DFT results

crystal & symmetry & theory & mean separation ⟨d⟩ between zirconium and its 14 closest neighbors [Å] \\
\hline
Hf2ZrTi3Nb3Pd3 & Cmm2, no. 35 & r²SCAN & 3.064 \\